(100) YCuAs2 surface in P4/nmm, No. 129, 5.8 Å thick film
functional: r²SCAN
mean density of states in a window of roughly ±0.2 eV centred on E_F: 0.477 states/eV per atom

CoNiGeSi in Pmm2, (110) surface, 8.9 Å film
functional: r2SCAN+rVV10
remark: doubtful: the cells may differ in a second way, such as a distortion that only some of them made, so their differences needn't come from the stated change
mean density of states in a window of roughly ±0.2 eV centred on E_F: 0.620 states/eV per atom

(101) RhPt surface in P4/mmm, No. 123, 11.3 Å thick film
functional: GGA-PBE
mean density of states in a window of roughly ±0.2 eV centred on E_F: 1.917 states/eV per atom

WMoSi4 in C2/m, (100) surface, 3.9 Å film
functional: WC
mean density of states in a window of roughly ±0.2 eV centred on E_F: 1.130 states/eV per atom

(001) CrSi surface in P2_13, No. 198, 4.5 Å thick film
functional: GGA-PBEsol
remark: doubtful
mean density of states in a window of roughly ±0.2 eV centred on E_F: 0.593 states/eV per atom

(110) Ni2CuAl surface in Pmm2, No. 25, 6.2 Å thick film
functional: GGA-PBE
mean density of states in a window of roughly ±0.2 eV centred on E_F: 0.754 states/eV per atom

(100) KNiFeAs2 surface in I-4m2, No. 119, 3.8 Å thick film
functional: GGA-PBE
remark: doubtful
mean density of states in a window of roughly ±0.2 eV centred on E_F: 0.955 states/eV per atom

(010) MnP-type PdSi surface in Pnma, No. 62, 6.9 Å thick film
functional: DFT-LDA
remark: doubtful
mean density of states in a window of roughly ±0.2 eV centred on E_F: 0.391 states/eV per atom